r2SCAN predicts that cubic Ni4Zn3Ge [Im-3m] has a density of 8.96 g/cm³, an energy above competing phases of 18 meV/atom, a cohesive energy of 3.58 eV/atom and a states at Fermi level of 0.50 per eV per atom.

r2SCAN+rVV10 predicts that rhombohedral Pb3Ta2S4 [R-3m] has a density of 9.09 g/cm³, an energy above competing phases of 25 meV/atom, a cohesive energy of 5.10 eV/atom and a states at Fermi level of 0.33 per eV per atom.

r2SCAN+rVV10 gives antiperovskite Sr3SnO [Pm-3m] a density of 4.92 g/cm³, an energy above competing phases of -65 meV/atom, a cohesive energy of 4.17 eV/atom and a states at Fermi level of 0.00 per eV per atom. Experimentally, it has a density of 4.78 g/cm³ (perovskite type).

PBEsol gives La7PmBi7IO32 [P1] a density of 7.65 g/cm³ and an energy above competing phases of 40 meV/atom.

r2SCAN+rVV10 gives monoclinic TlCuSc2S4 [P2/m] a density of 4.96 g/cm³, an energy above competing phases of 3 meV/atom and a cohesive energy of 4.96 eV/atom.

r2SCAN+D3 gives hexagonal CuHg3 [P63/mcm] a density of 12.86 g/cm³ and a states at Fermi level of 0.286 per eV per atom.

r2SCAN+rVV10 predicts that trigonal LaMgAgAs2 [P3m1] has a density of 5.93 g/cm³, an energy above competing phases of -15 meV/atom and a cohesive energy of 4.09 eV/atom.

r2SCAN predicts that orthorhombic WCoSi [Ama2] has a density of 12.50 g/cm³, a cohesive energy of 6.13 eV/atom and a states at Fermi level of 0.502 per eV per atom.